When the substitutional Ta-F pair (both on Cu sites) in Cu (Fm-3m, cubic) (pair at r = 4.44 Å, sites 4.37 Å apart in the undistorted lattice, 1 matrix atom neighbouring both, periodic cell of 108 sites) is calculated with r²SCAN, the shortest F-Cu interatomic distance is 2.20 angstrom and the displacement of F from the ideal lattice site is 0.43 angstrom.